Simulation summary

When Tc_Mg in periclase (magnesia) (total magnetic moment 2 μB for q = +3 and 3 μB for q = +2) is calculated with HISS (remark: this method missed its lab check), the transition level ε(+3/+2) measured from the VBM is 0.40 eV and the transition level ε(+3/+2) measured down from the CBM is 7.42 eV.